[rVV10] 2H-Se2Ta: DOS near EF (about ±0.4 eV) = 0.676 states/eV per atom
[vdW-DF-cx] Ag2Cu (space group #164), substitutional Cd impurity at the Ag site (site 1 of 3), 1/24 substitution: DOS near EF (about ±0.4 eV) = 0.270 states/eV per atom
[OFR2] CoFeP2Pd2 (space group #115): DOS near EF (about ±0.4 eV) = 0.575 states/eV per atom
[PBEsol] La3InO3 (space group C2/m) (remark: doubtful: it relaxed to a cell whose proportions differ from the given one's by over 8%): DOS near EF (about ±0.4 eV) = 0.319 states/eV per atom
[PBEsol] HfTaAl4 (space group F-43m), neutral Al vacancy, 24-atom cell: DOS near EF (about ±0.4 eV) = 0.338 states/eV per atom
[r2SCAN] Pd2AuSn (space group P4/mmm), neutral Pd-on-Au antisite, 32-atom cell: DOS near EF (about ±0.4 eV) = 0.477 states/eV per atom
[PBEsol] Pd2PtSc5 (space group #69) (remark: doubtful: it relaxed to a cell whose proportions differ from the given one's by over 8%): DOS near EF (about ±0.4 eV) = 1.155 states/eV per atom
[PBEsol] Ag3In3Ni4 (space group #164), substitutional Pb impurity at the In site (11-fold site), 1/9 substitution: DOS near EF (about ±0.4 eV) = 0.582 states/eV per atom
[AM05] Ba2InTe4 (space group #11): DOS near EF (about ±0.4 eV) = 0.088 states/eV per atom
[PBEsol] ordered Ga0.7Al0.3 (space group #2), neutral Ga antisite on the Al site (next to 2 Al and 10 Ga), supercell of 30 atoms (remark: doubtful): DOS near EF (about ±0.4 eV) = 0.353 states/eV per atom
[HSE06] Mg6ZnGa (space group Amm2), neutral Mg vacancy (site 2 of 4), 32-atom cell: DOS near EF (about ±0.4 eV) = 0.306 states/eV per atom
[PBEsol] Ge2Nb (space group #153), substitutional Mn impurity at the Nb site, 1/9 substitution: DOS near EF (about ±0.4 eV) = 0.388 states/eV per atom, near-EF spin polarization = 1.10 %, largest local spin magnetic moment μ_spin = 2.266 Bohr magnetons